Simulation summary

Crystal; Symmetry; System; Method; Distance from Ti to its farthest first-shell neighbor [Å]; Average transverse strain [%]
TiO2-II; Pbcn; -3% uniaxial strain along [010]; DFT-PBE; 2.090; 0.890
HfNb₂O₈Ti; Pm, #6; under uniaxial strain of +1.2% in the [100] direction; DFT-r2SCAN; 2.033; -0.482